With DFT-HSE06, we obtain for the neutral hydrogen interstitial in LaYFe2CGe2 (Cm, #8) (28-atom cell, chemical potentials of the pure elements) (remark: doubtful: it includes the strain energy of another functional's geometry) a defect formation energy of -0.11 eV.

Calculations on a neutral native bismuth interstitial in Sr8ZnBi5 (I-4, #82) (28-atom cell, chemical potentials of the pure elements) with DFT-HSE06 (remark: doubtful: it includes the strain energy of another functional's geometry) yield a defect formation energy of -2.08 eV.

Calculations on a neutral Ni interstitial in H6Cu3NiO6Cl2 (R-3m) (36-atom cell, from the pure elements) with DFT-PBEsol (remark: doubtful: the cells may be in different spin or electronic states, so their differences needn't come from the stated change) yield a defect formation energy of 1.14 eV.

Calculations on the neutral hydrogen interstitial in natisite-type Na2TiGeO5 (36-atom cell, chemical potentials of the pure elements) with DFT-HSE06 (remark: doubtful: it includes the strain energy of another functional's geometry) yield a defect formation energy of 1.65 eV.

With DFT-HSE06, we obtain for a neutral native promethium interstitial in A-type promethia (oxygen-rich, 30 atoms/cell) (remark: doubtful: it includes the strain energy of another functional's geometry) a defect formation energy of 14.28 eV.

Calculations on a neutral hafnium monovacancy (site 3 of 3) in Hf3W3C4Si2 (P3m1, #156) (48-atom cell, chemical potentials of the pure elements) with DFT-PBEsol (remark: doubtful: the cells may differ in a second way, such as a distortion that only some of them made, so their differences needn't come from the stated change) yield a defect formation energy of 6.61 eV.

With DFT-HSE06, we obtain for the neutral boron interstitial in Zr7TiN8 (P4/mmm, #123) (32-atom cell, chemical potentials of the pure elements) (remark: doubtful: it includes the strain energy of another functional's geometry) a defect formation energy of 2.86 eV.

Calculations on a neutral scandium monovacancy in ScTaAl4 (F-43m, #216) (24-atom cell, chemical potentials of the pure elements) with DFT (LDA) (remark: doubtful: it includes the strain energy of another functional's geometry) yield a defect formation energy of 3.69 eV.

Calculations on a neutral N interstitial in Ce5Fe2B6 (R-3m) (52-atom cell, from the pure elements) with PET-OMat-S (machine-learned potential) yield a defect formation energy of -2.14 eV.

Calculations on the neutral hydrogen interstitial in SrTcO3 (Imma, #74) (30-atom cell, chemical potentials of the pure elements) with MACE-MPA-0 (machine-learned potential) yield a defect formation energy of 0.87 eV.

Calculations on a neutral nitrogen monovacancy (site 3 of 4) in Sc7GaN8 (C2/m, #12) (32-atom cell, chemical potentials of the pure elements) with r2SCAN+D3(BJ)-ATM yield a defect formation energy of 4.27 eV.

With DFT-HSE06, we obtain for a neutral bromine-on-gold antisite defect in Fr4AuBr3 (Cmmm, #65) (32-atom cell, chemical potentials of the pure elements) a defect formation energy of -3.39 eV.

Calculations on a neutral niobium monovacancy in Nb2Ni3Si (R-3m, #166) (24-atom cell, chemical potentials of the pure elements) with MS-B86bl (remark: doubtful: it includes the strain energy of another functional's geometry) yield a defect formation energy of 2.42 eV.

Calculations on the neutral lithium interstitial in HfSeH2 (R-3m, #166) (32-atom cell, chemical potentials of the pure elements) with r2SCAN+rVV10 yield a defect formation energy of -1.31 eV.

Calculations on the neutral lithium interstitial in CdZnIn4O8 (C2/m, #12) (28-atom cell, chemical potentials of the pure elements) with DFT-r2SCAN yield a defect formation energy of -0.84 eV.

With r2SCAN+D3(BJ), we obtain for a neutral Br interstitial in La2GeBr2 (P-3m1) (35-atom cell, from the pure elements) a defect formation energy of -0.75 eV.

Calculations on a neutral Mo-on-Ta antisite (site 2 of 3) in Hf2Ta3Mo3C8 (P1) (32-atom cell, from the pure elements) with BEEF-vdW (remark: doubtful: it includes the strain energy of another functional's geometry) yield a defect formation energy of 1.48 eV.

Calculations on a neutral selenium monovacancy (site 3 of 3) in Ga2TeSe (P3m1, #156) (36-atom cell, chemical potentials of the pure elements) with rev-vdW-DF2 yield a defect formation energy of 3.06 eV.

Calculations on a neutral titanium monovacancy (5-fold site) in BaTi4O6 (P4/mmm, #123) (33-atom cell, chemical potentials of the pure elements) with SOGGA11 (remark: doubtful: it includes the strain energy of another functional's geometry) yield a defect formation energy of 2.98 eV.

Calculations on a neutral tantalum-on-molybdenum antisite defect in TaTiMo2Al12 (I4/mmm, #139) (32-atom cell, chemical potentials of the pure elements) with DFT-r2SCAN yield a defect formation energy of -0.22 eV.

With DFT-HSE06, we obtain for a neutral silicon-on-tin antisite defect (site 2 of 3) in Sn3Ge2Si3 (P3m1, #156) (32-atom cell, chemical potentials of the pure elements) (remark: doubtful: it includes the strain energy of another functional's geometry) a defect formation energy of -0.04 eV.

With DFT-PBEsol, we obtain for a neutral aluminum-on-titanium antisite defect in Ti2Co3Al (P4/mmm, #123) (24-atom cell, chemical potentials of the pure elements) a defect formation energy of -0.63 eV.

Calculations on the neutral argon interstitial in silver selenogallate (P-4m2, #115) (32-atom cell, chemical potentials of the pure elements) with DFT-HSE06 (remark: doubtful: it includes the strain energy of another functional's geometry) yield a defect formation energy of 2.84 eV.

Calculations on a neutral molybdenum monovacancy (site 2 of 3) in Ta2Mo3CrC6 (P3m1, #156) (48-atom cell, chemical potentials of the pure elements) with r2SCAN+SOC yield a defect formation energy of 5.85 eV.

Calculations on a neutral lead-on-selenium antisite defect (site 2 of 4) in Pb6SnSe7 (C2/m, #12) (42-atom cell, chemical potentials of the pure elements) with vdW-DF2 (remark: doubtful: it includes the strain energy of another functional's geometry) yield a defect formation energy of 3.27 eV.

Calculations on a neutral selenium monovacancy (site 1 of 9) in Pt5SSe9 (P3m1, #156) (45-atom cell, chemical potentials of the pure elements) with HSE06+D3(BJ) (remark: doubtful: it includes the strain energy of another functional's geometry) yield a defect formation energy of 2.50 eV.

With DFT-PBEsol, we obtain for a neutral platinum-on-silicon antisite defect (site 1 of 3) in La2Pt3AuSi4 (P-4m2, #115) (30-atom cell, chemical potentials of the pure elements) a defect formation energy of 1.57 eV.

With DFT-HSE06, we obtain for the neutral lithium interstitial in In5GaAs5Sb (Cm, #8) (36-atom cell, chemical potentials of the pure elements) (remark: doubtful: it includes the strain energy of another functional's geometry) a defect formation energy of 0.24 eV.

Calculations on a neutral Mo vacancy (next to 4 S and 2 Te) in Mo2S3Te (C2/m) (24-atom cell, from the pure elements) with DFT-r2SCAN (remark: doubtful: it includes the strain energy of another functional's geometry) yield a defect formation energy of 4.89 eV.

Calculations on a neutral cesium monovacancy in Cs2PdTeO6 (P-3m1, #164) (30-atom cell, chemical potentials of the pure elements) with r2SCAN+rVV10 (remark: doubtful: it includes the strain energy of another functional's geometry) yield a defect formation energy of 6.08 eV.

With DFT-r2SCAN, we obtain for a neutral Al-on-Pt antisite in SrPtCuAl5 (Imm2) (32-atom cell, from the pure elements) a defect formation energy of 3.12 eV.

With LAK, we obtain for a neutral native magnesium interstitial in CaMg2AsSb (P3m1, #156) (45-atom cell, chemical potentials of the pure elements) (remark: doubtful: it includes the strain energy of another functional's geometry) a defect formation energy of 2.39 eV.